BaMgZnGa₂ (F222, orthorhombic) by WC => N(E) within ~0.4 eV of E_F 0.503 states/eV per atom
LaAu₄ (I4/mmm, tetragonal) by HSEsol => N(E) within ~0.4 eV of E_F 0.313 states/eV per atom
La₄PdPtSi₆ (C2, monoclinic) by GGA-PBEsol => N(E) within ~0.4 eV of E_F 0.499 states/eV per atom, VRH shear modulus G 53.88 GPa, Young's modulus (Voigt–Reuss–Hill average) 137.6 GPa, maximum zone-centre vibrational frequency of the computational cell 401.4 cm⁻¹, mixing energy relative to La₂PdSi₃ and La₂PtSi₃ in the Imm2 structure -0.490 meV/atom, ν_H 0.277
TiTe₂Se (P2₁/m, monoclinic) by vdW-DF3-opt2 => N(E) within ~0.4 eV of E_F 0.307 states/eV per atom